Computed values

| Formula | Case | Functional | V 3d share of the extra electron's orbital in the relaxed anion [%] | I 5p share of the extra electron's orbital in the relaxed anion [%] | Root-mean-square radius of the extra electron's orbital in the relaxed anion [Å] |
|---|---|---|---|---|---|
| gaseous V(NtBu)I3 | name: (tert-butylimido)triiodovanadium | ωB97M-V//ωB97X-D3(BJ) | 75 | 22 | 1.6 |